| crystal | system | method | remark | result |
|---|---|---|---|---|
| As₂Se₃ in the amorphous state | one CH4 molecule, at one cell's lowest site, centred 2.97 Å from the nearest atom of the undisturbed glass, closest contact H to Se 2.78 Å, at rest | r2SCAN+rVV10 | a learned potential made the glass | 7th highest harmonic normal-mode frequency of the gas species with the glass network fixed 1310 cm^-1; 8th highest harmonic normal-mode frequency of the gas species with the glass network fixed 1300 cm^-1; 9th highest harmonic normal-mode frequency of the gas species with the glass network fixed 1290 cm^-1; 10th highest harmonic normal-mode frequency of the gas species with the glass network fixed 270 cm^-1; 11th highest harmonic normal-mode frequency of the gas species with the glass network fixed 250 cm^-1; 12th highest harmonic normal-mode frequency of the gas species with the glass network fixed 170 cm^-1 |
| single ruthenium adatom on the clean (100) surface of silicon with a p(2×2) buckled-dimer reconstruction | including any reaction with the surface | PBEsol | the same calculation in r2SCAN+rVV10 missed its lab check; an atom lies within the surface; it reacts with the surface, and a lower structure may well be missing | single-atom adsorption strength relative to the gas-phase atom (higher = more strongly bound) 8.82 eV |